DFT results

unimolecular rate theory on PBE0-D3(BJ) run on gaseous MoO2Br, 10 Pa in a N2 background of 100 Pa (remark: the same calculation in ωB97M-V missed its lab check on main-group rates) finished: log10 of the upper-bound overall first-order rate of one-step unimolecular decomposition in s⁻¹ at 100 °C = -39.4, log10 of the upper-bound overall first-order rate of one-step unimolecular decomposition in s⁻¹ at 200 °C = -28.5, log10 of the upper-bound overall first-order rate of one-step unimolecular decomposition in s⁻¹ at 300 °C = -21.4, log10 of the upper-bound overall first-order rate of one-step unimolecular decomposition in s⁻¹ at 400 °C = -16.5
r²SCAN ΔSCF on r²SCAN+rVV10 geometries run on bare monoclinic HfO2(001), C atom (in C2H3O; bonded to O and C, and to O of the surface) of reacted acetic acid (split into C2H3O (on Hf and O) and OH (on Hf)), coverage 0.95 per nm² (remark: its lab check passed, but had no case like this; the surface is metastable, as it has a lower form; other products may be lower; less sure, as electrons probably drifted into a level that the hole pulls down) finished: C 1s XPS peak position on a binding-energy scale zeroed at the adsorbate-free surface's vacuum level and calibrated with one measured line = 294.95 eV
a collision-limit estimate on ωB97M-V//PBE0-D3(BJ) run on gas-phase reaction Fe(CO)4(PH3) → Fe(CO)4 + PH3 (remark: not checked against measurements; unsure, as CCSD(T) disagrees; a ground state's spin is unsure) finished: log10(k∞,max/s⁻¹) at 200 °C = 6.5, log10(k∞,max/s⁻¹) at 300 °C = 8.8, log10(k∞,max/s⁻¹) at 400 °C = 10.3
ωB97M-V//PBE0-D3(BJ) run on the gas-phase reaction W(NtBu)2Et2 → W(NtBu)2HEt + C2H4 (remark: not checked against measurements) finished: ΔH_298K for the reaction = 113.4 kJ/mol, G(products) − G(reactants) at 298 K and 1 bar = 68 kJ/mol, G(products) − G(reactants) at 500 K and 1 bar = 35 kJ/mol, G(products) − G(reactants) at 700 K and 1 bar = 3 kJ/mol